crystal & symmetry & system & theory & remark & result \\
\hline
LiPd2Sn & Fm-3m & r2SCAN structure & r2SCAN with spin–orbit coupling & the lattice has imaginary phonons at 295 K in one or more functionals & ρ₀λ product (constant mean free path approximation) 8.30 ×10⁻¹⁶ Ω m² \\
low-density non-crystalline InGaZnO$_4$ (mass density 4.75 g/cm³) & - & In atom (bonded to 4 O; 2.59 Å from the defect) at interstitial H (charge +1; as a hydroxyl; nearest metals In at 2.6 Å, In at 2.6 Å, Zn at 3.7 Å, Zn at 3.7 Å and Zn at 3.8 Å) & LAK on r2SCAN geometries & such values missed their lab check, which had only other elements; a learned potential made the glass; the sign means little, as η is near 1 & ¹¹⁵In quadrupolar coupling constant C_Q -206 MHz \\
Mo substituting for one Al atom at a depth of 2.4 Å in Al(111) & - & - & rev-vdW-DF2 & - & vertical offset of Mo above the highest atoms of the clean substrate -2.42 Å; Δr(Mo) relative to the lattice site 0.03 Å; nearest-neighbor Mo–Al distance 2.79 Å; Mo Bader charge -1.23 e; largest atomic displacement in the host lattice 0.13 Å \\
titanium trialuminide & I4/mmm & O$_\text{i}$ migration, highest saddle point for diffusion in the (001) plane, O coordinated by 3 Al and 1 Ti & r²SCAN & - & Bader charge on O -1.73 e; O Bader volume 11.6 Å^3 \\
rs-Al$_{0.75}$Sc$_{0.25}$N with 33.3 cation% Ga & - & fully relaxed, single Al$_{20}$Ga$_{16}$Sc$_{12}$N$_{48}$ SQS & r2SCAN+rVV10 & - & CN_eff(Ga) 5.9; mean bond length of gallium atoms 2.110 Å; CN_eff(Sc) 5.9; mean bond length of scandium atoms 2.172 Å; CN_eff(Al) 5.9; mean bond length of aluminum atoms 2.066 Å \\
α-Al2O3 & R-3c & Cl on O's site next to interstitial O, in its lowest form at each charge & r²SCAN & not checked against measurements & V$_{rel}$ (q = +1, E$_F$ = VBM) 21.7 Å^3; relaxation volume (charge state +1, electron reservoir at the CBM) 29.7 Å^3; slope of defect formation energy vs. (001) biaxial tensile strain, charge state +1, Fermi level at VBM -508 meV/%; rate of change of the formation energy with uniaxial-stress tensile strain along [100], q = +1, Fermi energy at the valence band edge, lowest value over orientations -244 meV/%; max. dE_f/dε over orientations (uniaxial stress ∥ [100], tensile ε > 0, q = +1, E$_F$ = E$_{VBM}$) -112 meV/% \\
amorphous oxide of In and Ga in the atomic ratio 3:1 & - & In atom (bonded to 6 O at 2.10 to 2.25 Å), no defects, quench #3 & HSE06 on r2SCAN geometries & such values missed their lab check, which had only other elements; a learned potential made the glass & ¹¹⁵In quadrupolar coupling constant C_Q 141 MHz \\
CaRu2Ge2 & I4/mmm & r2SCAN structure & PBEsol + Boltzmann transport with a constant relaxation time & the same calculation in r2SCAN missed its lab check on Hall coefficients for a constant mean free path; so anisotropic that a polycrystal's value can lie far from the mean & normal Hall coefficient at 295 K (low field along a, negative for n-type conduction) -8.96 ×10⁻¹⁰ m³/C; 295 K low-field ordinary Hall coefficient (B along c, electrons negative, holes positive) 2.58 ×10⁻¹⁰ m³/C; ordinary Hall effect (OHE) coefficient averaged over orientations at 295 K (weak field, negative for electrons) -5.11 ×10⁻¹⁰ m³/C \\
gas-phase reaction Mo(NtBu)2(StBu)2 → Mo(NtBu)2(SH)(StBu) + Me2C=CH2 & - & - & ωB97M(2)//ωB97M-V & not checked against measurements & one-step activation enthalpy at 298 K 217.4 kJ/mol \\
D011 Al$_3$Ni & - & J ∥ [001] on (010), single crystal, Fuchs-Sondheimer-type diffuse surfaces with p = 0 & r2SCAN + a Boltzmann size-effect model & not checked against measurements; its bulk resistivity comes from a calculation that missed its lab check & 295 K resistivity of a 5 nm-thick film 24.7 uOhm cm; 295 K resistivity of a 10 nm-thick film 20.4 uOhm cm; 295 K resistivity of a 20 nm-thick film 17.8 uOhm cm \\
bare C54-TiSi2(001) & - & Cl atom (bonded to Ti of the surface) of reacted SiMe3Cl (split into C3H9Si (on Si and Ti) and Cl (on Ti)), coverage 0.64 per nm² & PBEsol ΔSCF on r2SCAN+rVV10 geometries & its lab check passed, but had no case like this; the thin slab distorts; the surface is metastable, as it has a lower form; other products may be lower & chlorine 2p3/2 electron binding energy below the Fermi level after calibration against a single experimental peak 198.21 eV \\
o-hafnium oxide & Pca2$_1$ & hydrogen-aluminum pair (H$_\text{i}$–Al$_\text{Hf}$), charge -2, C1 symmetry, local vibrational mode: the highest of 3 & r²SCAN & - & kinetic energy distribution (KED) fraction for the H atom in the defect 0.98 \\
free pair of neutral phosphorus and calcium atoms & - & for the lowest state found, signed by the polarity of the calcium end & scalar-relativistic r2SCAN & - & net electric dipole at a pair distance of 0.45 Å 3.59 D; net electric dipole at a pair distance of 0.5 Å 3.64 D; net electric dipole at a pair distance of 0.6 Å 3.99 D; net electric dipole at a pair distance of 0.7 Å 3.73 D; net electric dipole at a pair distance of 0.8 Å 2.23 D; net electric dipole at a pair distance of 0.9 Å 2.87 D \\
the gas-phase dissociation Pd(PF3)3 → Pd(PF3)2 + PF3 & - & - & B2GP-PLYP-D3(BJ)//ωB97X-D3(BJ) & not checked against measurements & bond dissociation energy (BDE) at 0 K 1.11 eV \\
V_O near the a-Al$_2$O$_3$/β-Ga$_2$O$_3$(-201) interface & - & 5.0 Å into the amorphous Al2O3 from interface 1, total charge 0, reaction: the O vacancy + H2 → 2 H on its cations & r²SCAN & one path at one site in one model; more than one step, with one saddle converged; only H's modes are counted, with one too many at the saddle; not checked against measurements & zero-point vibrational energy (ZPVE) correction to the forward barrier height, with H -0.002 eV; ΔZPE of the forward barrier for D -0.001 eV; zero-point contribution to the barrier of the back reaction with hydrogen -0.071 eV; ΔE$_{ZPE}$,rev (D) -0.050 eV; zero-point vibrational energy (ZPVE) correction to the energy of reaction, with H 0.069 eV; ΔZPE of reaction for D 0.049 eV \\
HBr on the (101) surface of α-cristobalite SiO$_2$ carrying 4.9 F atoms per nm² & - & not dissociated, surface concentration 0.61E14 cm-2 & r2SCAN+rVV10 & - & closest nonbonded contact between adsorbate H and surface F 2.43 Å; largest change in Br–H bond distance upon adsorption 0.003 Å \\
gas-phase reaction MoI3 → MoI2 + I & - & - & r2SCAN-D4//PBE0-D3(BJ) & not checked against measurements & enthalpy of reaction at 298 K 255.8 kJ/mol \\
Cl-for-Al substitution at the metastable Σ5 (310)[001] STGB of θ-CuAl$_2$ & - & solute concentration at the boundary of 1 atom/0.91 nm² & r²SCAN & not checked against measurements; a lower structure may exist; the solute relaxes over 1 Å off that site & lowest segregation energy, referenced to a substitutional site in bulk CuAl$_2$ (negative values favour segregation) -1.87 eV \\
ZrO$_2$ in the tetragonal P42/nmc structure with Cd replacing 6.25% of the cations, charge-balanced by vacancies on 3.12% of the O sites & - & fully relaxed, single Zr$_{30}$Cd$_2$O$_{62}$ SQS & r²SCAN & not checked against measurements & minimum pseudocubic lattice parameter 5.109 Å; intermediate-length cell edge in the pseudocubic setting 5.113 Å; length of the longest pseudocubic cell edge 5.202 Å \\
free pair of neutral zinc and tin atoms & - & for the lowest-energy unrestricted determinant found & scalar-relativistic r2SCAN & - & number of unpaired electrons (n$_α$ − n$_β$) at r = 1.4 Å 2; number of unpaired electrons (n$_α$ − n$_β$) at r = 1.5 Å 2; number of unpaired electrons (n$_α$ − n$_β$) at r = 1.6 Å 2; number of unpaired electrons (n$_α$ − n$_β$) at r = 1.8 Å 2; number of unpaired electrons (n$_α$ − n$_β$) at r = 2 Å 2; number of unpaired electrons (n$_α$ − n$_β$) at r = 2.2 Å 2 \\
Lu2AlSi2 & Immm & r2SCAN structure, axes a < b < c & HSE06 + Boltzmann transport with a constant relaxation time & the same calculation in r2SCAN missed its lab check on Hall coefficients for a constant mean free path; so anisotropic that a polycrystal's value can lie far from the mean & normal Hall coefficient at 295 K (low field along a, negative for n-type conduction) 3.64 ×10⁻¹⁰ m³/C; ordinary Hall effect (OHE) coefficient in a weak b-axis magnetic field at 295 K (negative for electrons) 6.66 ×10⁻¹⁰ m³/C; 295 K low-field ordinary Hall coefficient (B along c, electrons negative, holes positive) 2.01 ×10⁻¹⁰ m³/C; ordinary Hall effect (OHE) coefficient averaged over orientations at 295 K (weak field, negative for electrons) 4.10 ×10⁻¹⁰ m³/C \\
hydrogenated amorphous silicon, with 10% H (modelled as H12Si108) & - & one triplet O2 molecule & PBE0-D3(BJ) on r2SCAN+rVV10 geometries & not checked against measurements; a learned potential made the glass; the search can miss sites where the gas takes an electron or reacts; for the intact gas, which may also react with the glass; may be too low, as a cell with no path isn't counted; in some cells the gas reacts beyond the saddle, or another electronic state may be lower & barrier to permeation (highest point of the easiest path through the glass, relative to the free gas, median from one cell) 1.39 eV; barrier to diffusion (highest point of the easiest path through the glass, relative to the lowest site, median from one cell) 1.29 eV \\
conversion of adsorbed NH$_3$ and adsorbed oxygen into adsorbed NH$_2$ and adsorbed OH on Al/Co-terminated CoAl(110) & - & - & rev-vdW-DF2 & - & N–H distance in the transition state, breaking bond 1.58 Å; H–O distance in the transition state, forming bond 1.07 Å; ν$_{imag}$ of the transition state (magnitude, slab frozen) 482 cm-1; q$_{ads}$(TS), net Bader charge -1.42 e; ZPE correction to E$_a$,fwd -0.14 eV \\
an O vacancy near the interface of amorphous SiO2 on amorphous InGaZnO4 & - & 3.2 Å into the amorphous SiO2 from interface 1, at a site bonded to 2 Si & TASK & one site in one model; includes a wider rearrangement of the stack; not converged with the cell's size; the same calculation in HSE06 missed its lab check & disproportionation energy U_eff for 2 D^q → D^(q+1) + D^(q−1), q = +1 -2.88 eV \\